Calculated properties

[LDA on rescaled PBEsol geometries] (320)-oriented Rh surface [Fm-3m, #225], unreconstructed, vicinal to (110) (remark: not checked against measurements): work function φ = 4.93 eV; vs lab value: Rh (Fm-3m): work function 4.98 eV (thermionic emission)
[GGA-PBEsol] (11-20)-oriented Co surface [P63/mmc, #194], 16.0 Å slab, relaxed in the 1×1 cell, cut between atomic planes 1.23 Å apart: work function φ = 4.52 eV; vs lab value: Co (hcp, P63/mmc): work function 5 eV
[GGA-PBEsol] (401)-oriented Ni surface [Fm-3m, #225], unreconstructed, vicinal to (100) (remark: not checked against measurements): work function φ = 4.78 eV; vs lab value: Ni (fcc, Fm-3m): work function 5.15 eV